When orthorhombic Gd-Y-Al compound GdYAl (Pnma) is calculated with r2SCAN meta-GGA, the formation energy is -0.33 eV atom⁻¹.
We ran r2SCAN meta-GGA on rhombohedral barium titanium niobium oxide (Ba₇Ti₂Nb₄O₂₁) (R3̄m) and found that its formation energy is -3.27 eV atom⁻¹.
We ran r2SCAN meta-GGA on inverse perovskite Pr₃InN and found that its formation energy is -0.99 eV atom⁻¹.
When monoclinic scandium iron silicide (Sc₂FeSi₂) (C2/m) is calculated with r2SCAN meta-GGA, the formation energy is -0.72 eV atom⁻¹.
Measurements on Bi2GeTe4 (R-3m) find a formation enthalpy of -114 kJ/mol. We ran r2SCAN+D4 on rhombohedral Bi₂GeTe₄ (R3m) and found that its formation energy is -0.18 eV atom⁻¹.
We ran r2SCAN meta-GGA on monoclinic titanium niobium carbide (Ti₃Nb₂C₄) (C2/m) and found that its formation energy is -0.86 eV atom⁻¹.
When K2AuZn (R3m) is calculated with r2SCAN+rVV10, the formation energy is -0.15 eV atom⁻¹.
We ran r2SCAN+rVV10 on monoclinic Sc₅AsTe₅ (C2/m) and found that its formation energy is -1.45 eV atom⁻¹.
We ran r2SCANh on tetragonal calcium vanadium oxide (CaV₄O₉) (P4/n) and found that its formation energy is -2.87 eV atom⁻¹.
We ran r2SCAN meta-GGA on hexagonal Hf₅BSb₃ (P6₃/mcm) and found that its formation energy is -0.68 eV atom⁻¹.
When rhombohedral Y₁₆Zr₁₅SiO₅₆ (R3̄m) is calculated with r2SCAN meta-GGA, the formation energy is -3.76 eV atom⁻¹.
We ran r2SCAN meta-GGA on cubic Ti-Ta-Os compound TiTaOs₂ (Fm3̄m) and found that its formation energy is -0.57 eV atom⁻¹.